Crystal & System & Functional & Remark & Gibbs energy barrier at 80 °C (largest rise from the reactants or any minimum reached first) [kJ/mol] & Log10 of the Eyring rate per bond in s⁻¹ (80 °C, 1 mol/L of preassociated etchant) \\
\hline
the aqueous cleavage of the In-O bond of In(OH)F(H2O)-OIn(OH)2(H2O) (a cluster model of In2O3) by HCl & 3 further explicit waters, etchant at 1 mol/L, its parts already together, a path on which the metal first binds the new group & ωB97M-V/SMD//B3LYP-D4 & this method missed its lab check; the change with temperature is unreliable; the metal has fewer neighbors than in many solids, so may react far more easily than its film; the metal may hold too few waters; ωB97M-V's barriers on metals are below measured ones; forms with a further bridge, which can be much lower, were left out & 41.1 & 6.8 \\